{"formula": "Ir4Ge3Si", "sg": "Pm, no. 6", "xc": "DFT-r2SCAN", "Ir–Si nearest-neighbor distance [angstrom]": 2.41, "Ir–Ge nearest-neighbor distance [angstrom]": 2.45}
{"formula": "TiPH", "sg": "P-6m2, no. 187", "xc": "DFT-r2SCAN", "Ti–H nearest-neighbor distance [angstrom]": 1.93, "Ti–P nearest-neighbor distance [angstrom]": 2.54}
{"formula": "Ca2Al2Sn2O9", "sg": "Pbcn, no. 60", "xc": "DFT-r2SCAN", "Al–O nearest-neighbor distance [angstrom]": 1.74, "Sn–O nearest-neighbor distance [angstrom]": 2.02, "Ca–O nearest-neighbor distance [angstrom]": 2.30}
{"formula": "BaLa5Se8", "sg": "I-4, no. 82", "xc": "r2SCAN+rVV10", "La–Se nearest-neighbor distance [angstrom]": 3.03, "Ba–Se nearest-neighbor distance [angstrom]": 3.18}
{"formula": "Sr2IrSi3", "sg": "Fmmm, no. 69", "xc": "DFT-r2SCAN", "Ir–Si nearest-neighbor distance [angstrom]": 2.32, "Sr–Si nearest-neighbor distance [angstrom]": 3.31}
{"formula": "K2Sb4O7", "sg": "C2/c, no. 15", "xc": "DFT-r2SCAN", "Sb–O nearest-neighbor distance [angstrom]": 1.96, "K–O nearest-neighbor distance [angstrom]": 2.64}
{"formula": "RbCeAuTe3", "sg": "Cmcm, no. 63", "xc": "r2SCAN+rVV10", "Au–Te nearest-neighbor distance [angstrom]": 2.74, "Ce–Te nearest-neighbor distance [angstrom]": 3.07, "Rb–Te nearest-neighbor distance [angstrom]": 3.64}
{"formula": "SrMn5As3", "sg": "Cmcm", "xc": "DFT-r2SCAN", "Mn–As nearest-neighbor distance [angstrom]": 2.45, "shortest Mn–Mn bond length [angstrom]": 2.62, "Sr–As nearest-neighbor distance [angstrom]": 3.19}
{"formula": "Sr4SnSe5", "sg": "I4", "xc": "r2SCAN+rVV10", "Sn–Se nearest-neighbor distance [angstrom]": 2.76, "Sr–Se nearest-neighbor distance [angstrom]": 3.09}
{"formula": "C6H6ClNO2S", "sg": "Cc, no. 9", "xc": "r2SCAN+rVV10", "H–N nearest-neighbor distance [angstrom]": 1.02, "C–H nearest-neighbor distance [angstrom]": 1.08, "shortest C–C bond length [angstrom]": 1.39, "O–S nearest-neighbor distance [angstrom]": 1.44, "C–Cl nearest-neighbor distance [angstrom]": 1.73}
{"formula": "Cs2NpTa3O12", "sg": "R-3m, no. 166", "xc": "DFT-r2SCAN", "Ta–O nearest-neighbor distance [angstrom]": 1.96, "Np–O nearest-neighbor distance [angstrom]": 2.01, "Cs–O nearest-neighbor distance [angstrom]": 3.23}
{"formula": "Rh3PtGa2", "sg": "Pmc2_1, no. 26", "xc": "DFT-r2SCAN", "Rh–Ga nearest-neighbor distance [angstrom]": 2.52, "Pt–Ga nearest-neighbor distance [angstrom]": 2.57}
{"formula": "Y3Nb3Ru10B4", "sg": "Amm2, no. 38", "xc": "DFT-r2SCAN", "Ru–B nearest-neighbor distance [angstrom]": 2.23, "Nb–Ru nearest-neighbor distance [angstrom]": 2.67, "Y–B nearest-neighbor distance [angstrom]": 2.76}
{"formula": "Cm5Tc2O12", "sg": "C2/m, no. 12", "xc": "DFT-r2SCAN", "Tc–O nearest-neighbor distance [angstrom]": 1.95, "minimum Cm–O interatomic distance [angstrom]": 2.33}
{"formula": "MgGa2Te2Se2", "sg": "C2", "xc": "r2SCAN+rVV10", "Ga–Se nearest-neighbor distance [angstrom]": 2.43, "Mg–Se nearest-neighbor distance [angstrom]": 2.59, "Ga–Te nearest-neighbor distance [angstrom]": 2.61}
{"formula": "Na2Ti9O19", "sg": "C2/m, no. 12", "xc": "DFT-r2SCAN", "Ti–O nearest-neighbor distance [angstrom]": 1.76, "Na–O nearest-neighbor distance [angstrom]": 2.21}